DFT results

We ran r2SCAN+rVV10 on the etch step NF3(g) → F (on 3 Ag) + NF2 (near the surface, with no covalent bond to it) (NF3 breaking its N-F bond) on bare Ag(111) (1.15 nm² cell) (remark: a structure isn't fully relaxed) and found that its interatomic F-N distance in the activated complex (bond cleaved by the reaction) is 1.63 Å and its lower limit of the imaginary vibrational frequency at the transition state is 400 cm⁻¹.